DFT results

CdZnSe₂ [P3m1, #156] | PW91 (remark: without LO-TO splitting) | highest Γ-point phonon frequency 206 cm^-1
Cs₂Cd₂Cl₃Br₃ [P-6m2, #187], ε_biax = +1% in the (10-10) plane | PBE | calculated smallest valence-to-conduction band gap at the same k-point 3.107 eV
MoW3S2Se6, sheet, -1% biaxial strain in its plane | HSE06@PBE (remark: doubtful) | electron affinity χ 3.46 eV
AuCuInBi [P3m1, #156] | PBEsol (remark: doubtful) | mean Fermi velocity ⟨v_F⟩ 10.48 10⁵ m/s
Sn2Zn2S3Se [P3m1] | PBEsol | formation enthalpy -0.46 eV/atom
InGa₅P₄ [R3m, #160] | RPBE | cell volume per atom 22.9 Å^3/atom
Pb₂ZrTiO₆ [P4mm, #99] | GLLB-SC | orientationally averaged effective hole mass (harmonic average) 0.649 m₀
Bi2As4Se6Te3, sheet | LDA | electron affinity χ 5.15 eV
MnPtS₂ [P-3m1, #164] | PBE (remark: not the ground state) | magnetization M 0.00 μ_B/atom
L11 PtCu [R-3m], -0.5% biaxial strain in the (0001) plane | r2SCAN | a-axis lattice constant 2.710 Å | c lattice constant 12.80 Å | volumetric mass density 15.82 g/cc | average distance from each atom to its closest neighbor 2.646 Å | distance from copper to the closest atom in its first coordination shell 2.646 Å | distance from Cu to its farthest first-shell neighbor 2.710 Å; vs experiment: unstrained PtCu (hongshiite, R-3m): density 15.63 g/cm³; unstrained PtCu (L1_1 (rhombohedral, ordered), R-3m): a = 2.7, c = 12.9 Å
YTaO₄ [P2₁/c, #14] | RPBE | calculated band gap 3.86 eV; vs experiment: YTaO4 (phase not stated): optical gap 5.1 eV (absorbance spectrum)
GeSi₄C₅ [R3m, #160], ε_biax = -1.5% in the (0001) plane | PBE | orientationally averaged effective hole mass (harmonic average) 0.573 m₀ | strain energy 8.831 meV atom⁻¹ | avg. in-plane stress (+ = tension) -8.873 GPa
Fe₂PtPd₉ [P4/mmm, #123], keeping the Fe₂PtNi₉ lattice | RPBE | electronic density of states near the Fermi level (within about 0.4 eV) 0.879 states/eV per atom | spin polarisation near the Fermi level -19.25 % | maximum local spin moment 3.126 μB
AlSi₂TaO₈ [I-4m2, #119], keeping the ScSi₂TaO₈ lattice | LDA | calculated band gap 3.65 eV
RuIr₂NbO₈ [Imm2, #44], [100], [010] shear strain component = +3% | r2SCAN | electronic density of states near the Fermi level (within about 0.4 eV) 0.389 states/eV per atom
TaPdGe [P4/nmm, #129] | PET-OMAD-S (machine-learned potential) | formation enthalpy -0.29 eV/atom